Simulation summary

| crystal | symmetry | system | method | result |
|---|---|---|---|---|
| 4H-SiC | P6₃mc | interstitial nickel atom (Niᵢ), 4H polytype, charge +2, spin 1, about C3v symmetry, nucleus: C with 4 Si at 1.88 to 1.90 Å, 5.0 Å from the atom with the most spin, mean of 6 alike | HSE06 | isotropic ¹³C hyperfine coupling a 1.52 MHz; axial ¹³C hyperfine coupling b (A∥ = a + 2b) 0.30 MHz; net spin on the atom (in its Voronoi cell) 0.004 electrons; net p spin on the atom (in its PAW sphere) 0.002 electrons |
| cubic diamond (C) | - | carbon interstitial (Cᵢ), charge -1, spin 1/2, about C2v symmetry, nucleus: C with 3 C at 1.30 to 1.41 Å, part of the defect and with the most spin | PBEsol on HSE06 geometries | isotropic ¹³C hyperfine coupling a 38.1 MHz; axial ¹³C hyperfine coupling b (A∥ = a + 2b) 61.8 MHz; net spin on the atom (in its Voronoi cell) 0.521 electrons |
| α-quartz SiO₂ | - | carbon-on-oxygen substitution (CO), charge -1, spin 1/2, about C1 symmetry, nucleus: C with 2 Si at 1.74 Å, part of the defect and with the most spin | DD-PBE0 on HSE06 geometries | isotropic ¹³C hyperfine coupling a 52.6 MHz; axial ¹³C hyperfine coupling b (A∥ = a + 2b) 63.6 MHz; net spin on the atom (in its Voronoi cell) 0.811 electrons |